Computed values

NiGaF$_{6}$ (space group P-1, No. 2), element: Li / r2SCAN+U / average lithium insertion voltage 6.08 V / theoretical specific capacity for lithium insertion 107 mAh/g
CoVO4 (space group Cmcm), element: Li / r²SCAN / average lithium insertion voltage 3.34 V / theoretical specific capacity for lithium insertion 148 mAh/g
CuGaF$_{6}$ (space group R-3, No. 148), element: Li / r²SCAN / average lithium insertion voltage 5.13 V / theoretical specific capacity for lithium insertion 105 mAh/g
PbVF7 (space group Pm), element: Li / r2SCAN+U / average lithium insertion voltage 4.74 V / theoretical specific capacity for lithium insertion 67 mAh/g
ZnNiF$_{6}$ (space group R-3, No. 148), element: Li / r2SCAN+U / average lithium insertion voltage 5.78 V / theoretical specific capacity for lithium insertion 213 mAh/g
AlCrVO$_{7}$ (space group P2$_{1}$, No. 4), element: Li / r²SCAN / average lithium insertion voltage 3.35 V / theoretical specific capacity for lithium insertion 108 mAh/g
MnGeF8 (space group Imm2), element: Li / r²SCAN / average lithium insertion voltage 5.39 V / theoretical specific capacity for lithium insertion 94 mAh/g
CuMnF6 (space group P-1), element: Li / r²SCAN / average lithium insertion voltage 4.27 V / theoretical specific capacity for lithium insertion 112 mAh/g